[hybrid DFT (HSE06)] SrCaBi2O6 in No. 146: computed Eg (direct) = 3.653 eV
[hybrid DFT (HSE06)] LiAgS in No. 216, using the LiAgSe cell parameters: computed Eg (direct) = 1.472 eV
[hybrid DFT (HSE06)] Al3BN3P in No. 156, using the Ga3BN3P cell parameters: computed Eg (direct) = 2.054 eV
[hybrid DFT (HSE06)] Cd2Zn3S4Se in No. 160: computed Eg (direct) = 2.416 eV